First-principles data

According to HSE06 ΔSCF on r2SCAN geometries, an In atom (with a share of the trapped electrons; neighbours O at 2.11, 2.11 and 2.19 Å; nearest metal Ga at 2.62 Å; 1.33 Å from the defect) at an O vacancy with one H 2.7 Å away (charge -1; as H on metal; the missing O was bonded to 1 In, 1 Ga and 1 Zn; the metals nearest to the vacant site are In at 1.3 Å, Ga at 1.6 Å, Zn at 2.7 Å, In at 3.1 Å and Ga at 3.4 Å) in amorphous InGaZnO4 (cooled at 270 K/ps) (remark: not checked against measurements; a learned potential made the glass; metals trap two of the electrons, and in HSE06 such forms are almost never as stable as charge +1; without the cell's charged background, about 0.2 eV higher per unit of positive charge) has a core-level In 3d binding-energy shift (relative to its element's mean in the defect-free film) of -0.04 eV.